DFT (PBEsol) gives TiAu2Ga (space group Fm-3m) a volume of 16.3 Å³ per atom.

GFN1-xTB (tight binding) predicts that SnGe3Si6 (space group R3m) has a volume of 23.5 Å³ per atom.

DFT (PBEsol) predicts that Mn4Fe2AlPb (space group I4/mmm) has a Poisson's ratio (Hill average) of 0.287, a longitudinal speed of sound in a polycrystal of 5.162 km/s, a transverse speed of sound in a polycrystal of 2.822 km/s and an elastic Debye temperature of 399.2 K.

ωB97X predicts that ZnCdHgO3 (space group P1) (remark: doubtful: it includes the strain energy of another functional's geometry) has an energy of mixing from ZnCd2O3 and ZnHg2O3 in the Cc structure of -6.640 meV/atom.

DFT (r2SCAN) predicts that Ni2Ga2Al (space group P-3m1) (+1% biaxial strain in the (0001) plane) (remark: without LO-TO splitting) has a highest zone-center phonon of 346 cm⁻¹.

hybrid DFT (HSE06) predicts that Y2Ni4Ge2SbAs (space group Amm2) has a longitudinal speed of sound in a polycrystal of 4.963 km/s, a transverse speed of sound in a polycrystal of 2.505 km/s and an elastic Debye temperature of 327.3 K.

HSE06+D3(BJ) predicts that InAlGa2TeSe3 (space group Cm) (remark: without LO-TO splitting) has a highest zone-center phonon of 390 cm⁻¹.

DFT (PBEsol) predicts that Cs2Rb2BeAsP (space group R3m) (+1.5% biaxial strain in the (0001) plane) has a lowest optical phonon at the zone centre (negative if imaginary) of 30.44 cm⁻¹.